{"compound": "AgNiY₂Mg", "space_group": "Cmmm, No. 65", "system": "ε_biax = +1.5% in the (100) plane", "method": "BLYP", "V/N [Å^3/atom]": 23.6}
{"compound": "Ti₂SrPbO₆", "space_group": "Pmm2, No. 25", "method": "PBE", "remark": "without LO-TO splitting", "ω_max(Γ) [cm-1]": 749}